Within PW6B95-D3(BJ)//ωB97X-D3(BJ), the gas-phase ligand exchange Cu(dmap)2 + AlH3 → CuH(dmap) + AlH2(dmap) (dmap: 1-dimethylamino-2-propoxide) (remark: not checked against measurements; the saddle lies below the separated products) is found to have a doublet TS enthalpy relative to isolated reactants (T = 298 K) of -180.5 kJ mol⁻¹.